Simulation summary

Within TPSS, TiAu (#221) (on the lattice of TiFe) is found to have a total magnetic moment per atom of 0.00 μB per atom.

Experimentally, SrRuO3 (perovskite) has a saturation moment per atom of 0.32 μB (approximate, ground state). cubic SrRuO3 (Pm-3m) was studied in vdW-DF-C09, where its total magnetic moment per atom equals 0.27 μB per atom.

Within DFT-r2SCAN, BaCoC2O6 (C2/m) is found to have a total magnetic moment per atom of 0.00 μB per atom.

iron phosphorus trisulfide (#12) (+2.4% biaxial strain in the (001) plane, other dimensions held) was studied in DFT-HSE06 (remark: not the ground state), where its total magnetic moment per atom equals 0.00 μB per atom.

Within LDA+U, BaSrCrBiS6 (#216) is found to have a total magnetic moment per atom of 0.32 μB per atom.

In experiments on Fe0.25Ni0.75 (Pm-3m), the saturation moment per atom is 1.22 μB (single crystal, 300 K, atomically ordered, volume magnetization). Within DFT-PBEsol, Ni3Fe (R-3m) is found to have a total magnetic moment per atom of 1.09 μB per atom.

Within DFT-PBEsol, dimanganese arsenide (#129) is found to have a total magnetic moment per atom of 1.62 μB per atom.

Within DFT (LDA), Cr2SbTe (#187) (+1.2% biaxial strain in the (0001) plane) is found to have a total magnetic moment per atom of 1.63 μB per atom.